Computed values

Within DFT-HSE06, Ca2RhSnO6 (P21/c) is found to have a calculated bandgap of 1.72 eV.
tetragonal RuMg$_2$Y$_2$ (I4/mmm, tetragonal) was studied in DFT-r2SCAN, where its calculated bandgap equals 0.00 eV.
Within DFT-HSE06, rhombohedral Pu$_3$CeRb$_4$S$_8$ (R$\bar{3}$m, rhombohedral) is found to have a calculated bandgap of 2.39 eV.
Within DFT-HSE06, tetragonal PaFe$_2$PbO$_8$ (I$\bar{4}$m2, tetragonal) is found to have a calculated bandgap of 0.00 eV.
orthorhombic Cu$_2$Pd$_5$Cr (Pbam, orthorhombic) was studied in DFT-r2SCAN, where its calculated bandgap equals 0.00 eV.
tetragonal EuSrI$_2$F$_2$ (P4mm, tetragonal) was studied in DFT-HSE06, where its calculated bandgap equals 3.59 eV.
tetragonal SnZnMg$_6$ (P4/mmm, tetragonal) was studied in DFT-r2SCAN, where its calculated bandgap equals 0.00 eV.
Within DFT-HSE06, monoclinic NpRb$_2$I$_2$Cl$_4$ (C2/m, monoclinic) is found to have a calculated bandgap of 2.93 eV.
rhombohedral Y$_8$CAs$_3$Se$_3$ (R$\bar{3}$m, rhombohedral) was studied in r2SCAN+rVV10, where its calculated bandgap equals 0.00 eV.
Within DFT-HSE06, triclinic Zr$_7$K$_2$Cl$_{18}$ (P$\bar{1}$, triclinic) is found to have a calculated bandgap of 1.09 eV.
Within DFT-r2SCAN, monoclinic IrYSi (P2$_1$/c, monoclinic) is found to have a calculated bandgap of 0.00 eV. As measured, IrYSi (Pnma) has a band gap of 0 eV (a metal, no gap).
triclinic C$_{16}$H$_{13}$NO$_3$ (P$\bar{1}$, triclinic) was studied in DFT-HSE06, where its calculated bandgap equals 2.56 eV.